At the PBEsol level, Ba$_2$Ca$_4$Si$_3$GeO$_{14}$ [Pm] shows an E$_{form}$ of -2.9 eV per atom.

At the PBEsol level, Fe$_3$GaCd$_2$ [P4/mmm] shows a second-order elastic constant C$_{44}$ of 78.51 GPa, a Voigt-Reuss-Hill Poisson ratio ν$_{VRH}$ of 0.351, a v$_L$ (polycrystal) of 4.522 km s⁻¹, a S-wave velocity of the polycrystalline material of 2.168 km s⁻¹ and a Debye temperature from elastic constants of 299.9 K.

According to LDA, NbPd$_2$ [Immm] (at 9 GPa) has an electronic density of states near the Fermi level (within about 0.2 eV) of 0.596 states/eV per atom and a mean magnitude of the group velocity on the Fermi surface of 5.716 10⁵ m/s.

At the SevenNet-0 (machine-learned potential) level, Cd$_2$GaBiO$_6$ [R3] shows an E$_{form}$ of -1.2 eV per atom.